First-principles data

Formula & Case & Theory & Remark & Result \\
\hline
OH-terminated α-cristobalite SiO2(101), 4.9 single SiOH/nm² & reaction O-H* + MgCp2 → O-Mg(C5H5)* + CpH (first ligand exchange), in-plane supercell area 1.63 nm² & r²SCAN+rVV10 & this method missed its lab check on barriers & barrier height referenced to the adsorbed state 0.35 eV; TS energy vs. separated reactants -0.49 eV; backward barrier from the adsorbed products 0.54 eV; overall activation energy, largest rise from any state to a later one, with desorption included 0.71 eV \\
CH3-functionalized silicon (111) with a single Si-CH3 bond at each outermost atom & etch step (*Si)3Si(CH3) + H2O(g) → (*Si)2Si(CH3)(OH) + *SiH (H2O breaking the Si-Si back bond), A_cell = 1.15 nm² & HSE06-D3(BJ)//r²SCAN+rVV10 with a CCSD(T) cluster correction & r2SCAN+rVV10 missed its lab check on barriers & E_act (adsorbed reactants → TS) 3.00 eV; ETS (relative to separated reactants) 2.91 eV; Ea (reverse) 2.08 eV; overall reaction barrier, taken as the greatest climb from any state to one after it 3.00 eV \\